When tetragonal Ni2NbV3 (P4/mmm, No. 123) is calculated with LDA, the DOS within ~0.2 eV of EF is 1.349 states/eV per atom.
When Rb2SrCdBi2 (P-4m2) is calculated with PET-OMAD-S (machine-learned potential), the E_f is -0.5 eV/atom.
When tetragonal Ga2IrFeLa (I-4m2, No. 119) (lattice parameters set to LaFeIrSi2 values) is calculated with vdW-DF-cx, the magnetic moment per atom is 0.3 Bohr magnetons per atom.
When orthorhombic W3TaS4Se4 (Imm2, No. 44) (-0.8% (010) biaxial strain) is calculated with r2SCAN+D3(BJ), the DOS within ~0.4 eV of EF is 0.274 states/eV per atom, the total energy per atom referenced to zero strain is 2.076 meV per atom and the average in-plane normal stress (+ tensile, − compressive) is -2.146 GPa.